Simulation summary

TaNbVW9 (space group Imm2, #44)
functional: HSE06
average DOS within approximately ±0.4 eV of the Fermi level: 0.342 states/eV per atom

Mg4Sc5Au (space group P4/mmm, #123), neutral vacant Mg site (Va_Mg) (8-fold site), 40-atom supercell, elemental reference states
functional: r²SCAN+SOC
formation enthalpy: 1.99 eV

Co2AlSi2 (space group P-3m1, #164), Cu at the Al position (Cu_Al), on 1 of 6 sublattice sites
functional: v2-sregTM
average DOS within approximately ±0.4 eV of the Fermi level: 0.391 states/eV per atom

Ti3Ta4NbC4 (space group P3m1, #156), Sc at the Ti position (Sc_Ti) (site 1 of 3), 16.7% Sc substitution
functional: HSE06
average DOS within approximately ±0.4 eV of the Fermi level: 0.465 states/eV per atom

CuAu-ordered copper aluminum sulfide, Te at the S position (Te_S), on 1 of 32 sublattice sites
functional: r²SCAN
substitutional energy: 1.64 eV

RhNi7 (space group Fm-3m, #225), Pt at the Ni position (Pt_Ni) (next to 10 Ni and 2 Rh), on 1 of 28 sublattice sites
functional: r²SCAN
average DOS within approximately ±0.4 eV of the Fermi level: 1.151 states/eV per atom
DOS spin polarization near EF: -65.73 %
total magnetic moment per cell: 24.01 μB
largest local magnetic moment (spin contribution): 0.896 μB

titanium disilicide (space group P3_212, #153)
functional: rev-vdW-DF2
average DOS within approximately ±0.4 eV of the Fermi level: 0.417 states/eV per atom

MoCr4 (space group I4/m), (100) surface, 16.1 Å film
functional: HSE06
remark: doubtful: it includes the strain energy of another functional's geometry
surface energy per unit area: 3.66 J m-2

Cu2AlTeSe2(110) (space group Cmc2_1, #36), t_film = 11.9 Å
functional: r²SCAN
average DOS within approximately ±0.2 eV of the Fermi level: 0.610 states/eV per atom

Ti5Mo3N4 (space group Pmm2, #25), neutral native Ti interstitial (Ti_i), 24-atom supercell, elemental reference states
functional: r²SCAN
remark: doubtful
formation enthalpy: 4.56 eV

KNaTl2Br4 (space group P2/m, #10), Cd at the Tl position (Cd_Tl) (site 1 of 2), on 1 of 8 sublattice sites
functional: r²SCAN
substitutional energy: 1.55 eV

TiMo2NbTe4Se4 (space group Pm, #6)
functional: optB88-vdW
average DOS within approximately ±0.4 eV of the Fermi level: 0.654 states/eV per atom

Y5Au4Al(101) (space group P4/mmm, #123), t_film = 3.5 Å
functional: r²SCAN
mean nearest-neighbor separation: 2.798 Å
slab thickness between the outermost nuclei: 3.389 Å
minimum interatomic distance: 2.683 Å

Sr2Pt2Al3 (space group C2/m, #12)
functional: PET-MAD-S 1.6 (machine-learned potential)
ΔHf: -0.91 eV atom⁻¹

antifluorite dimagnesium carbide, Pd at the Mg position (Pd_Mg), 2.5% Pd substitution
functional: PBEsol
remark: doubtful: the moment doesn't fit the electron count, so bands are partly filled on this k-mesh
total magnetic moment per cell: 1.283 μB
largest local magnetic moment (spin contribution): 0.231 μB

SiTe2 (space group P41212)
functional: r²SCAN
remark: doubtful: two programs disagree under PBEsol
atomic volume: 34.2 Å^3/atom

Cs2KMoF6 (space group Fm-3m, #225), Ra at the Cs position (Ra_Cs), on 1 of 6 sublattice sites
functional: HSEsol
total magnetic moment per cell: 8 μB
largest local magnetic moment (spin contribution): 1.936 μB

Ga6P2As3Sb (space group Pmm2, #25)
functional: DD-r²SCANH
calculated maximum gap around the Fermi energy: 1.180 eV
calculated energy of the lowest unoccupied state relative to the highest occupied state: 1.180 eV

Co2NiCuAl4 (space group P4mm, #99), Mn at the Ni position (Mn_Ni), on 1 of 4 sublattice sites
functional: PBEsol
average DOS within approximately ±0.4 eV of the Fermi level: 0.442 states/eV per atom
total magnetic moment per cell: 0.000 μB
largest local magnetic moment (spin contribution): 0.000 μB

PdSeS (space group P3m1, #156), Cl at the S position (Cl_S), on 1 of 9 sublattice sites
functional: HSE06+D3(BJ)
average DOS within approximately ±0.4 eV of the Fermi level: 0.250 states/eV per atom

HfZrCo2Zn2 (space group Pm, #6)
functional: r²SCAN
atomic volume: 15.0 Å^3/atom

PtPdSe2S2 (space group C2/m)
functional: rev-vdW-DF2
ΔHf: -0.33 eV atom⁻¹

Ba4GaO (space group Pmn21)
functional: HSE12s
average DOS within approximately ±0.4 eV of the Fermi level: 0.792 states/eV per atom

SrN6 (space group Fddd, #70)
functional: LDA
remark: doubtful: it includes the strain energy of another functional's geometry
ΔHf: -0.56 eV atom⁻¹
measured: formation enthalpy = 7.2 kJ/mol (298 K)